First-principles data

Within r2SCAN+rVV10, trigonal SrCd2As2 (P-3m1) is found to have a bulk modulus of 55 GPa.

hexagonal ZrNiAl (P-62m) was studied in r2SCAN+rVV10, where its bulk modulus equals 151 GPa.

tetragonal La5PSe4 (I4/mmm) was studied in r2SCAN+rVV10, where its bulk modulus equals 76 GPa.

monoclinic Ag3F8 (P21/c) was studied in r2SCAN, where its bulk modulus equals 28 GPa.

Within r2SCAN+rVV10, orthorhombic Ti3TaIn2 (Cmmm) is found to have a bulk modulus of 122 GPa.

TiAl3-type TaGa3 was studied in r2SCAN, where its bulk modulus equals 144 GPa.

monoclinic V3Sb4 (C2/m) was studied in r2SCAN, where its bulk modulus equals 79 GPa.

L13 Pt3Cu was studied in r2SCAN, where its bulk modulus equals 248 GPa.

Within r2SCAN, monoclinic Ba7W4O19 (C2/m) is found to have a bulk modulus of 94 GPa.

Within r2SCAN, monoclinic GdDy3Ni4 (Pm) is found to have a bulk modulus of 80 GPa.

triclinic Ba15VGe16Si16 (P1) was studied in r2SCAN, where its bulk modulus equals 51 GPa.

NaAsS2 (P21/c) was studied in r2SCAN+rVV10, where its bulk modulus equals 23 GPa.